compound, symmetry, case, method, remark, result
SrO in the rock-salt structure with Ba occupying 4 of the 16 Sr sites in the cell, -, "one special quasirandom structure, stress-free, space group P1, pseudo-cubic axes ordered a ≤ b ≤ c", DFT (LDA), the same calculation in r2SCAN+rVV10 missed its lab check, soft phonon frequency for polarization along a 74 cm⁻¹; soft-mode frequency along the b axis 151 cm⁻¹; soft-mode frequency along the c axis 151 cm⁻¹; relative contribution of the soft mode to the lattice dielectric constant along a 0.15; soft-mode fraction of the ionic dielectric constant along b 0.22; ratio of the soft-mode dielectric strength to the ionic permittivity along c 0.39
alpha-AlF3, "R-3c, No. 167", "Au interstitial defect (Au_{i}), best-case growth conditions for incorporation, μ_Au = 0 eV with the elemental standard state as zero", r2SCAN with HSE06 band edges, a lower state may be missing; the guest may have taken a host atom's site; not checked against measurements, "formation energy (charge -1, Fermi level at VBM) 14.03 eV"
Al diffusion along the coincidence interface of Ir(111) with N-terminated TiN(111), -, "matched at 16:13 surface cells, rotated by 13.9°, TiN strained by 0.8% and 0.8%", DFT-r2SCAN, this method missed its lab check; an idealized interface, "E(substitutional Al) − E(most stable Al state there) 0.00 eV; relative stability of the Al_Ir–V_Ir pair (energy above the most stable Al state there) 0.71 eV; relative energy of the Al interstitial or interstitialcy, referenced to the most stable Al state there 0.17 eV"
glassy Si4O5N2, -, "reaction Si-N + HCl → Si-Cl + H-N of one molecule with one Si-N bond, one site chosen for a low-lying TS, d(Si–N) = 1.62 Å, ∠Si–N–Si = 142°, 4 N on the attacked Si, 2 Si on the leaving N", r2SCAN on r2SCAN+rVV10 geometries, "barely checked against measurements; a learned potential made the glass; probably about 0.2 eV too low, to judge by coupled cluster on molecules; the attacked bond doesn't fully break", E(TS) − E(free molecule) − E(empty glass) -0.10 eV
intergranular diffusion of P along the Σ9 (114)[1-10] symmetric tilt boundary in bcc Mo, -, -, DFT-PBEsol, the same calculation in r2SCAN missed its lab check, P interstitial(cy) migration barrier along [1-10] 1.33 eV; P interstitial(cy) migration barrier along [22-1] 3.14 eV
a-InGaZnO4 at a low density of 4.75 g/cm³, -, "O atom (bonded to 2 In and 1 Zn; 1.97 Å from the defect) at an O vacancy (charge +2; the missing O was bonded to 3 In and 1 Ga; nearest metals In at 2.0 Å, In at 2.2 Å, Ga at 2.4 Å, In at 2.8 Å and Zn at 3.6 Å)", HSE06 on r2SCAN geometries, such values missed their lab check; a learned potential made the glass; includes a lasting rearrangement of the glass, ¹⁷O quadrupole coupling C_Q (eQV_zz/h) 4.91 MHz
α-cristobalite SiO2(101) with 4.9 single silanols per nm², -, "reaction O-AlMe(OiPr)* + OH → O-Al(OH)(OiPr)* + Me (ligand's substitution by a radical; following O-H* + AlMe2(OiPr) → O-AlMe(OiPr)* + CH4; the grafted Al is bonded to one O and one OH of the surface), 1.63 nm² cell", RPBE//r2SCAN+rVV10, not checked against measurements, "E_rxn (separated products vs. separated reactants) -1.92 eV; energy of reaction from isolated reactants to adsorbed products, before any product desorbs -1.99 eV; product desorption energy 0.06 eV"
rutile TiO2, P42/mnm, "Tc on Ti's site, charge 0, spin 3/2, about D2h symmetry", DD-PBE0 on HSE06 geometries, -, spin population summed over all O atoms 0.55 electrons; spin population summed over all Tc atoms 2.25 electrons; spin population summed over all Ti atoms 0.20 electrons
the reaction RuCp2* → Ru(cyclo[CCHCHCHCH])(Cp)* + H* on Al-terminated RuAl(100) precovered with 14.9 Al per nm², -, 1.61 nm² cell, rev-vdW-DF2, the layer is metastable; DFT didn't follow the whole path, "breaking C-H bond distance at the TS 1.65 Å; absolute value of the transition-state imaginary frequency, frozen slab 922 cm⁻¹; q_ads(TS), net Bader charge -2.35 e"
the reaction Ni(CH2CHCH2)(Cp)* → Ni(CH2CCH2)(Cp)* + H* on Ni-terminated δ-Ni2Si(100) (axes b < a < c) precovered with 5.7 CH3 per nm², -, 1.05 nm² cell, harmonic transition-state theory on rev-vdW-DF2, "this method missed its lab check on clean surfaces' barriers; the layer rearranges into a higher form than its reference, and a lower one may exist; may be too fast, as any rise to the separated fragments isn't counted", log10 of the forward rate constant in s⁻¹ at 200 °C 5.4; log10 of the forward rate constant in s⁻¹ at 300 °C 6.7; log10 of the forward rate constant in s⁻¹ at 400 °C 7.6
non-crystalline In2O3, -, "O atom (bonded to 3 In; 3.71 Å from the defect) at interstitial H (charge -1; as a hydroxyl; nearest metals In at 2.4 Å, In at 2.6 Å, In at 2.6 Å, In at 2.9 Å and In at 2.9 Å)", DFT-r2SCAN, "such values missed their lab check; a learned potential made the glass; it may ionize in a larger cell; metals trap two of the electrons, and in HSE06 such forms are almost never as stable as charge +1; includes a lasting rearrangement of the glass", ¹⁷O quadrupole coupling C_Q (eQV_zz/h) 5.33 MHz; quadrupolar asymmetry parameter ηQ 0.60
Al3Ti, I4/mmm, "free-standing 1.37 nm thick (112) film, D022 structure, 6 atomic layers", DFT-r2SCAN, "magnetic here, unlike the bulk, perhaps spuriously; functionals differ widely on its moments", maximum atomic magnetic moment 0.73 μ_B; lowest site magnetic moment (largest moment taken as positive) -0.03 μ_B; net magnetic moment per 24-atom cell (sum of atomic moments) 1.52 μ_B
reaction 2 Al(C2H5)3(g) + 1/2 [Cu(Me-amd)]2(g) → CuAl2(s) + CH3CHNCH3(g) + 6 C2H4(g) + HCN(g) + 7/2 H2(g), -, "Me-amd: N,N'-dimethylacetamidinate", r2SCAN+rVV10//rev-vdW-DF2, "this method missed its lab check, putting depositions too far uphill", "free energy change of the reaction at 200 °C, 1 bar of each gas 0.07 eV"
surface reaction N2H4* → NH2NH* + H* over Rh(211) in the presence of 1.7 adsorbed acac groups per nm², -, "1.78 nm² cell, acac: acetylacetonate", r2SCAN+rVV10//rev-vdW-DF2, not checked against measurements; the slab's lower magnetic state isn't used, energy of reaction with all species adsorbed separately -0.20 eV
oxidation of the Si–Si bond in the silicon cluster model Si(SiH3)(OH)2-SiH3 by HO2⁻ in aqueous solution, -, "4 extra explicit H2O, [etchant] = 1 M, multistep oxidation pathway", PBE0-D3(BJ)/SMD//B3LYP-D4, this method missed its lab check, "ΔG‡(25 °C, largest rise from reactants or any earlier minimum) 42.0 kJ mol⁻¹; decadic logarithm of the Eyring–Polanyi rate per bond in s⁻¹ at 25 °C with etchant at 1 mol dm⁻³ 5.4"
defect complex of an oxygen vacancy and an added nitrogen atom near the a-Al2O3/a-InGaZnO4 heterointerface, -, "depth in a-InGaZnO4 = 6.6 Å, relative to interface 2", DFT-r2SCAN, one site in one model; a lower structure may be missing; includes a wider rearrangement of the stack; an unsure charge correction; its depth differs with its charge; not checked against measurements, "dissociation energy for release of a free N atom, defect charge q = +2 in both initial and final states 1.92 eV"
"In-Ga-Zn oxide (amorphous, 3:2:1 metal atomic ratio)", -, "O atom (bonded to 3 In and 1 Zn; 3.64 Å from the defect) at an O vacancy (charge +2; the missing O was bonded to 1 In, 1 Ga and 1 Zn; nearest metals Ga at 2.1 Å, Zn at 2.1 Å, In at 2.2 Å, Ga at 3.1 Å and Ga at 3.3 Å)", HSE06 on r2SCAN geometries, such values missed their lab check; a learned potential made the glass, ¹⁷O quadrupole coupling C_Q (eQV_zz/h) 2.63 MHz
hafnon (HfSiO4), -, "B on the Si site (B_{Si}), μ_tot(q = +1) = 2 μB, μ_tot(q = 0) = 1 μB", DFT-r2SCAN, the same atoms are lower as another defect; one charge would lose its carrier to a band; this method missed its lab check, (+1/0) defect level above the top of the valence band -0.08 eV; donor ionization energy (+1/0) 6.07 eV
cubic Sc2O3, Ia-3, "Zr on Sc's site next to a vacancy of Sc, in the lowest form on its migration path", DFT-HSE06, a rival form or path lies close; not checked against measurements, "ΔV_rel (q = -2, EF = EV) 9.3 Å3; defect relaxation volume in charge state -2 at EF = E_CBM 6.7 Å3"
"In-Ga-Zn oxide (amorphous, 1:3:6 metal atomic ratio)", -, "O atom (neighbours Zn at 1.90 Å (which has 3 O), Zn at 1.93 Å (3 O), Zn at 1.99 Å (4 O), Zn at 2.08 Å (4 O); H at 2.29 Å; 1.85 Å from the defect) at an O vacancy with one H 4.0 Å away (charge 0; as H on metal; the missing O was bonded to 1 Ga and 3 Zn; the metals nearest to the vacant site are Zn at 1.6 Å, Zn at 1.7 Å, Zn at 1.8 Å, Zn at 3.5 Å and Zn at 3.5 Å)", LAK on r2SCAN geometries, a learned potential made the glass; this form is never the stable one in HSE06, s-orbital spin population in the atom's PAW sphere 0.005 electrons; α minus β p-electron population in the atom's PAW sphere 0.104 electrons
"wurtzite ZnO (10-10) slab model (space group P63mc, 6 cation layers, no substrate)", -, "2×1 cell, bare, 1 Be_Zn per 34 Å² cell, dopants in the outermost cation layer", PBEsol on r2SCAN+rVV10 geometries, not checked against measurements, solution energy (taking up wurtzite BeO and giving off wurtzite ZnO) 0.221 eV per Be; change in E_vac(dopant side) − E_vac(far side) due to doping -0.10 eV
boundary diffusion of Ge in fcc Cu along the Σ11 (113)[1-10] symmetric tilt boundary, -, -, DFT-PBEsol, the same calculation in r2SCAN missed its lab check, migration energy of the Ge–vacancy pair on Cu sites along [1-10] 0.43 eV; migration energy of the Ge–vacancy pair on Cu sites along [33-2] 0.90 eV
ordered Hf0.5Zr0.5O2, "Pc, No. 7", "Sr-Sr pair (Sr_{Hf}–Sr_{Hf}), polar orthorhombic phase, Hf and Zr in alternate (001) planes, charge -1, spin 1/2, about C1 symmetry, nucleus: Sr with 8 O at 2.22 to 2.70 Å, part of the defect, 2.28 Å from the atom with the most spin", DFT-HSE06, this charge is never the stable one, net spin within the atom's Voronoi cell 0.025 electrons; s-orbital spin population in the atom's PAW sphere 0.009 electrons; net p-electron spin within the atom's projector augmented-wave sphere 0.015 electrons; integrated d spin density inside the atomic PAW sphere 0.017 electrons; f-electron spin density integrated over the atomic PAW sphere 0.003 electrons
non-crystalline Ga2O3, -, "O atom (bonded to 3 Ga; 2.69 Å from the defect) at an O vacancy holding one H (charge +1; as H on metal; the missing O was bonded to 3 Ga; nearest metals Ga at 1.7 Å, Ga at 1.9 Å, Ga at 2.3 Å, Ga at 3.0 Å and Ga at 3.7 Å)", DFT-r2SCAN, such values missed their lab check; a learned potential made the glass, ¹⁷O quadrupole coupling C_Q (eQV_zz/h) 5.88 MHz; quadrupolar asymmetry parameter ηQ 0.23
hexagonal La2O3, P-3m1, "Cr on La's site, net spin 5 μB at charge -2 and 4 μB at charge -3", DFT-r2SCAN, one charge is never the lowest (negative U); the spin is unsure; it has rearranged away from the named sites; such energies were too low in their lab check, "vertical excitation energy from the defect level to the CBM, initial charge state -3 1.14 eV"
one Ne atom on free-standing monolayer 1H-MoS2 with two neighbouring S vacancies in the upper face, -, -, transition-state theory on RPBE-D3(0) on r2SCAN+rVV10 geometries, "not checked against measurements; bonds of the sheet break open; new bonds form within the sheet; rough, by a factor of ten or more; no tunnelling", base-10 logarithm of the membrane-crossing rate per opening in s⁻¹ from the gas phase at 1 bar and 25 °C -121.0; base-10 logarithm of the membrane-crossing rate per opening in s⁻¹ from the gas phase at 1 bar and 400 °C -50.1
amorphous InZnO_x (In/Zn = 1/5), -, "O atom (neighbours Zn at 1.91 Å (which has 4 O), Zn at 1.99 Å (5 O), In at 2.16 Å (6 O), In at 2.28 Å (5 O)), non-defective cell, melt-quench realization 5, spectrum broadened by 1 eV, photon energies calibrated using the experimental ZnO peak", r2SCAN with half a core hole, such values missed their lab check; a learned potential made the glass, "O K-edge XANES onset energy at σ = 0.25 Mb 531.68 eV; E_centroid (O K-edge XAS, 528–548 eV) 538.81 eV; O K-edge XANES peak energy (peak 1 of 3) 533.3 eV; energy position of oxygen K-edge XANES peak 2 of 3 539.2 eV; O K-edge XANES peak position (peak 3 of 3) 541.5 eV"
otherwise H-passivated Si(001)-(2×1) surface, -, "band of the Si-Cl stretch of Cl bonded to Si (mixed with the motion of the slab's own bonds; rock of SiH3 bonded to Si; one mode per cell) at the reacting site after the step SiH3Cl(g) → SiH3* + Cl* (at the two atoms of one dimer (bare Si and bare Si)), lateral cell size 2.4 nm²", DFT-PBEsol, not checked against measurements; the product may have lower forms, infrared band strength per cell for out-of-plane polarisation 2.7 km/mol
"Ge(100)-(2×1) with every dimer capped by one OH and one H, the OH groups aligned on one side of the row", -, "surface Ge atom (bonded to 2 Ge, and to 2 O of the adsorbate; 1.6 Å below the adsorbate-free surface's top heavy atom) beside reacted RuO4 (turned into HO4Ru (with H from the slab, on Ge)), surface concentration Γ = 0.78 nm⁻²", r2SCAN+rVV10, other products may be lower, bond distance R(Ge–Ge) 2.45 Å; d_min(Ge_surf–O_ads) 1.77 Å; distance from Ge to its farthest bonded O neighbour in the adsorbate 1.87 Å
bond-breaking step CH3CH2I* → C2H5* + iodine adatom on ruthenium (0001) with a preadsorbed CH2CHCH2 density of 2.9 nm⁻², -, simulation cell of 1.02 nm² in the surface plane, optB88-vdW//rev-vdW-DF2, the same calculation in rev-vdW-DF2 missed its lab check on clean surfaces' barriers; the program warned about an electronic state; any barrier to entering the layer is left out, ETS relative to the gas-phase reactant -0.96 eV
amorphous In-Zn oxide (In:Zn = 1:2), -, "O atom (bonded to 3 In and 1 Zn; 3.75 Å from the defect) at an O vacancy with two H 4.3 Å away (charge 0; as two H on metals; the missing O was bonded to 4 In; the metals nearest to the vacant site are In at 2.2 Å, In at 2.7 Å, In at 2.7 Å, In at 2.9 Å and Zn at 3.0 Å)", DFT-r2SCAN, not checked against measurements; a learned potential made the glass; includes a lasting rearrangement of the glass; with the core hole its sign may differ, "ΔEB(O 1s, initial state) with respect to the pristine-film O average -0.03 eV; initial-state O 1s core-level binding energy shift relative to the same atom in the defect-free structure -0.06 eV"
P21/c HfO2 with 3.12% of the cations replaced by Sr and 6.25% by Ta, -, "zero stress, one Hf29Ta2SrO64 special quasirandom structure (SQS)", DFT-PBEsol, -, "direction-averaged clamped-strain static permittivity 19.0; lowest principal clamped static permittivity ε^S 15.3; intermediate principal low-frequency dielectric constant at constant strain, ionic plus electronic 19.8; highest principal static k value at fixed strain 21.9"